Computed values

compound; method; remark; result
free-standing 2H-WS2 monolayer with Mn at the W site; r²SCAN+rVV10; "a lower bound, as the guest's own compounds aren't counted; not checked against measurements"; "formation energy when neutral (W-rich, with Mn from α-Mn) 1.98 eV; formation energy when neutral (S-rich, with Mn from α-Mn) -0.57 eV"
Ge-for-Sn substitution in a freestanding monolayer of SnO; HSE06 hybrid DFT; not checked against measurements; formation energy when neutral (from diamond-structure Ge and α-Sn) 0.35 eV
Sb-for-In substitution in a freestanding monolayer of InSe; rev-vdW-DF2; "its spin or shape changed in this method; not checked against measurements"; formation energy when neutral (from solid Sb and solid In) 1.73 eV
Ti on Hf's site in free-standing monolayer 1T-HfS2; HSE06 hybrid DFT; not checked against measurements; formation energy when neutral (from hcp Ti and hcp Hf) 1.05 eV
free-standing 2H-MoSe2 monolayer with Ni at the Mo site; r²SCAN+rVV10; "a lower bound, as the guest's own compounds aren't counted; not checked against measurements"; "formation energy when neutral (Mo-rich, with Ni from fcc Ni) 3.77 eV; formation energy when neutral (Se-rich, with Ni from fcc Ni) 1.73 eV"
Ge_S substitutional impurity in free-standing monolayer GeS with a puckered honeycomb lattice; HSE06 hybrid DFT; "the same atoms are lower as another defect; not checked against measurements"; "formation energy when neutral (from diamond-structure Ge and α-S) 2.47 eV; formation energy when neutral (Ge-rich) 2.02 eV; formation energy when neutral (S-rich) 2.91 eV"
H substitutional at the S site of freestanding single-layer 1T-SnS2; HSE06 hybrid DFT; not checked against measurements; formation energy when neutral (from H2 gas and α-S) 2.17 eV
V_S+V_S pair on neighbouring sites spanning the layer of free-standing 1T-ZrS2 monolayer; rev-vdW-DF2; "depends on the cell's size; the same atoms are lower as another defect; not checked against measurements"; "formation energy when neutral (from α-S) 6.23 eV; formation energy when neutral (Zr-rich) 1.53 eV; formation energy when neutral (S-rich) 6.23 eV"
an adatom of Mo on free-standing monolayer h-BN; HSE06 hybrid DFT; not checked against measurements; formation energy when neutral (from bcc Mo) 5.25 eV
free-standing 2H-MoS2 monolayer with F at the S site; rev-vdW-DF2; not checked against measurements; formation energy when neutral (from F2 gas and α-S) -0.40 eV
a vacancy of Se in free-standing monolayer WSSe (Janus 2H); rev-vdW-DF2; not checked against measurements; formation energy when neutral (from solid Se) 2.39 eV
substitutional carbon on the selenium sublattice of an unsupported 2H-WSe2 monolayer at 4% tensile biaxial strain; r²SCAN+rVV10; "a lower bound, as the guest's own compounds aren't counted; not checked against measurements"; "formation energy when neutral (W-rich, with C from graphite) 2.51 eV; formation energy when neutral (Se-rich, with C from graphite) 3.26 eV"